Simulation summary

DFT-PBEsol gives BaMoS3 (P63/mmc) (biaxially strained by +1.6% in the (11-20) plane, cell otherwise fixed) a net magnetic moment μ of 0.3 Bohr magnetons per atom. DFT-PBE gives Ir11Ni2Zn4C6 (Pmmm) a net magnetic moment μ of 0.1 Bohr magnetons per atom. Experiment gives unstrained MnSi (P213) a saturation moment per atom of 0.2 μB (below Curie temperature). DFT-PBEsol gives B20 manganese monosilicide (ε = +1.6% along [111], all other strain components zero) a net magnetic moment μ of 0.5 Bohr magnetons per atom. PBE+U predicts that Tl3V5O14 (P31m) has a net magnetic moment μ of 0.0 Bohr magnetons per atom.